Simulation summary

| crystal | system | method | remark | ¹⁷O NMR quadrupolar coupling parameter C_Q [MHz] | η_Q |
|---|---|---|---|---|---|
| InGaZnO4 in the amorphous phase | O atom (bonded to 3 In and 1 Ga; 3.26 Å from the defect) at interstitial H (charge -1; as H on metal; nearest metals In at 1.8 Å, In at 2.0 Å, Ga at 3.0 Å, Ga at 3.0 Å and In at 3.1 Å) | r2SCAN meta-GGA | such values missed their lab check; a learned potential made the glass; usually not the lowest form at this charge; includes a lasting rearrangement of the glass | 2.60 | 0.79 |